Relaxed structures from a DFT study of randomly placed F atoms on Si sites in TiSi2 (Fddd); 6.2 per 100 lattice sites, or 9% of the Si sites

They can include metastable forms, forms that only their symmetry keeps from distorting, and reference structures, such as a clean host or a free molecule. Many lattices were held, and may come from another functional. Learned potentials proposed many of the starting structures, and made any amorphous part.

A periodic cell (13 F, 127 Si and 70 Ti atoms), relaxed in PBEsol with the lattice free:
210
Lattice="-11.9674 -0.0024 -4.2349 -2.4396 -12.2654 8.5942 -2.4288 8.1178 12.8097" pbc="T T T"
Si -10.814 0.689 -2.144
Ti -10.804 -2.1 -2.032
Si -8.605 -0.811 -1.917
Si -7.174 -2.703 0.037
Si -4.792 -1.305 -0.016
Ti -2.325 -0.052 0.003
Ti -11.962 -0.031 0.031
Ti -7.191 0.169 0.02
Si -9.644 1.287 -0.004
Ti -9.591 -4.113 0.063
Si -12.004 -2.86 0.054
Si -9.642 -1.417 0.129
Ti -13.143 -2.056 2.115
Ti -3.609 -2.085 2.117
Si -1.168 -0.769 2.13
Si -5.988 -0.718 2.115
Ti -6.012 1.989 2.082
Si -13.151 3.36 2.127
Si -13.243 -7.545 2.18
Ti -10.906 -6.045 2.188
Si -8.375 -4.815 2.168
Si -5.996 -3.415 2.152
Si -10.69 -3.275 2.197
Ti -8.378 -2.083 2.199
Si -10.716 -0.647 2.186
Si -3.522 0.583 2.167
Si -13.147 0.684 2.164
Ti -10.762 2.042 2.187
Si -8.432 0.633 2.255
F -12.867 -4.986 2.579
Si -11.846 -1.369 4.141
Ti -11.998 -4.143 4.174
Ti -2.406 -4.129 4.231
Si -7.095 -1.378 4.221
Si -2.382 -1.386 4.242
Ti -9.659 -8.156 4.344
Si -7.234 -6.921 4.301
Si -9.617 -5.408 4.275
Si -4.824 -5.449 4.261
Ti -7.215 -4.091 4.313
Si -4.79 -2.771 4.259
Ti -4.771 -0.036 4.261
Si -11.996 1.299 4.307
Si -7.112 1.321 4.289
Si -2.364 1.315 4.257
Si -4.806 2.728 4.254
Ti -11.955 4.05 4.293
Si -12.123 -9.467 4.385
Si -11.899 -6.946 4.401
Si -9.58 -2.728 4.397
Si -9.589 2.673 4.424
Ti -9.505 -0.024 4.478
F -13.281 -1.573 6.231
Si -6.071 -7.542 6.333
Ti -6.045 -10.249 6.373
Si -3.612 -8.89 6.437
Ti -3.625 -6.131 6.359
Ti -8.45 -5.966 6.437
Si -6.029 -4.791 6.43
Si -10.902 -4.74 6.43
Si -3.617 -3.47 6.366
Ti -5.923 -2.076 6.418
Si -3.522 -0.698 6.359
F -8.441 -0.158 6.412
Si -11.062 0.611 6.427
Si -5.8 0.687 6.449
Ti -13.212 2.041 6.444
Ti -3.549 2.045 6.353
Si -5.941 3.364 6.354
Si -8.397 4.752 6.431
Ti -10.78 6.074 6.414
Ti -10.813 -10.278 6.474
Si -13.291 -8.85 6.52
Si -8.465 -8.552 6.484
Si -10.813 -7.502 6.534
Ti -13.256 -6.113 6.46
Si -8.421 -3.235 6.476
Ti -11.098 -2.086 6.467
Ti -8.296 1.964 6.543
Si -10.845 3.364 6.477
Si -13.141 4.763 6.457
F -14.069 -4.142 6.642
F -9.046 -11.148 6.929
Si -4.996 -6.804 8.332
Si -2.423 -2.941 8.342
Ti -7.6 -0.006 8.296
F -10.738 6.15 8.36
Si -4.498 -1.537 8.458
F -7.193 2.02 8.523
Si -2.309 2.778 8.497
Ti -14.441 4.018 8.544
Ti -4.746 4.042 8.507
Si -7.17 5.08 8.54
Si -2.365 5.359 8.547
Si -2.431 -10.969 8.575
Si -14.412 -9.516 8.604
Si -4.748 -9.443 8.575
Ti -11.999 -8.245 8.642
Ti -7.165 -8.207 8.558
Ti -2.445 -8.044 8.59
Si -9.567 -6.928 8.562
Si -11.979 -5.458 8.595
Si -7.213 -5.385 8.619
Ti -14.417 -4.183 8.593
Ti -9.613 -4.143 8.584
Ti -4.848 -4.13 8.551
Si -7.187 -2.718 8.586
Si -9.801 -1.438 8.627
Ti -12.094 -0.085 8.608
Ti -2.301 -0.144 8.581
Si -14.368 1.26 8.564
Si -9.863 1.346 8.551
Si -4.373 1.429 8.585
Si -12.058 2.829 8.582
Ti -9.736 4.25 8.562
Si -14.31 6.693 8.573
Si -6.924 -10.926 8.682
Si -14.305 -6.893 8.677
Si -12.053 -2.84 8.714
Si -14.424 -1.336 8.741
F -9.527 -9.957 8.991
F -2.579 -6.042 9.22
F -6.067 0.109 9.558
Ti -6.09 1.984 10.515
Si -6.012 4.703 10.647
Ti -3.625 -10.27 10.709
Si -6.109 -9.103 10.697
Si -8.43 -7.528 10.69
Ti -5.977 -6.375 10.69
Ti -10.779 -6.188 10.708
Si -13.191 -4.839 10.744
Si -8.375 -4.801 10.724
Si -10.809 -3.431 10.738
Ti -3.343 -2.179 10.661
Ti -8.503 -2.067 10.713
Si -10.883 -0.75 10.749
Si -3.5 0.559 10.731
Si -8.59 0.661 10.689
Ti -10.874 2.018 10.728
Si -3.616 3.317 10.655
Si -13.213 3.357 10.675
Si -8.497 3.363 10.681
Ti -8.383 6.137 10.66
Ti -3.626 6.054 10.668
Si -5.947 7.364 10.684
Si -13.212 -7.493 10.76
Ti -13.235 -2.11 10.836
Si -5.981 -1.951 10.837
Si -13.23 0.664 10.765
Si -10.831 4.758 10.805
Si -10.959 -8.871 10.932
F -4.13 -7.279 10.964
Si -4.993 -4.151 11.099
Si -7.223 1.259 12.731
Si -14.395 2.665 12.709
Si -4.881 2.665 12.727
Ti -4.801 -8.168 12.761
Si -7.23 -6.868 12.833
Si -9.599 -5.458 12.845
Ti -7.168 -4.048 12.815
Ti -4.85 -0.105 12.795
Si -9.608 2.708 12.825
Ti -7.236 4.045 12.786
Si -4.823 5.329 12.803
Ti -9.609 -8.181 12.886
Si -11.994 -6.874 12.856
Si -14.402 -5.473 12.874
Ti -12.005 -4.132 12.859
Si -14.433 -2.792 12.917
Si -9.62 -2.785 12.88
Si -12.022 -1.381 12.924
Si -7.302 -1.301 12.886
Ti -14.417 -0.059 12.899
Ti -9.659 -0.028 12.869
Si -12.027 1.281 12.906
Si -4.91 -5.515 13.004
Si -4.694 -2.719 12.965
Si -10.76 -4.829 14.927
Si -13.258 -3.536 14.942
Si -6.055 0.647 14.93
Ti -8.434 1.965 14.947
Ti -3.669 1.962 14.866
Si -6.041 3.294 14.913
Si -3.65 4.702 14.918
Si -6.01 -7.487 14.962
Ti -8.415 -6.189 15.004
Ti -3.62 -6.177 15.004
Si -15.629 -4.898 15.03
Si -6.061 -4.808 15.009
Si -3.604 -3.468 15.032
Si -8.408 -3.406 14.993
Ti -15.636 -2.11 15.035
Ti -10.795 -2.107 15.04
Ti -6.023 -2.089 14.979
Si -13.245 -0.758 15.025
Si -8.484 -0.763 15.02
Si -3.663 -0.759 14.998
Si -10.818 0.598 15.042
Si -12.399 -2.594 16.939
Si -7.209 -5.523 17.128
Ti -9.551 -4.262 17.113
Ti -4.829 -4.162 17.141
Si -7.14 -2.828 17.116
Si -4.845 -1.382 17.13
Ti -7.199 -0.058 17.09
Si -4.811 1.3 17.073
Ti -14.391 -4.252 17.163
F -9.89 -2.399 17.775
F -11.297 -4.764 17.883
Si -6.029 -3.452 19.265
